Q: What does r2SCAN+U give for AgCl6Cs2Fe double perovskite?
A: The spontaneous magnetization is 0.00 T.

Task: estimate the r2SCAN result for tetragonal NiP2Zr (P4/nmm, #129).
Answer: ρ_calc 6.08 g/cm³, energy above the lowest-energy combination of other phases 25 meV/atom, cohesion energy 5.31 eV atom⁻¹ and DOS(EF) 0.25 per eV per atom

Task: estimate the the RPA on formation and cohesion (on PBEsol's orbitals) result for tetragonal In2MgZr (I4/mmm, #139).
Answer: cohesive energy in the random-phase approximation 3.27 eV atom⁻¹

Q: What does r2SCAN+rVV10 give for EuBi2O4Cl (P4/mmm)?
A: The net spin moment is 0.00 μB/atom.

Q: What does r2SCAN give for tetragonal CLaMn (P4/nmm, #129)?
A: The volume is 17.6 Å³/atom.

Q: What does PBE give for orthorhombic GaPd3 (Cmcm, #63)?
A: The G-modulus is 28 GPa and the Young's modulus is 79 GPa.

Task: estimate the r2SCAN+rVV10 result for trigonal ILi (P-3m1, #164).
Answer: enthalpy of formation -1.34 eV atom⁻¹
Measurements on ILi (cubic, Fm-3m) find a formation enthalpy of -270.3 kJ/mol (298 K).

Task: estimate the r2SCAN+rVV10 result for HgIn2SeS3 (P21/m).
Answer: enthalpy of formation -0.59 eV atom⁻¹

Task: estimate the r2SCAN+rVV10 result for monoclinic S6ScTlZr (C2/c, #15).
Answer: net spin moment 0.00 μB/atom

Q: What does r2SCAN give for rhombohedral Al2Cr3Fe3O12 (R3, #146)?
A: The enthalpy of formation is -2.34 eV atom⁻¹.

Task: estimate the r2SCAN result for Ti5MoSb2 (P-4m2).
Answer: enthalpy of formation -0.41 eV atom⁻¹

Q: What does r2SCAN give for tetragonal GaNaS2 (I-42d, #122)?
A: The computed band gap is 3.28 eV.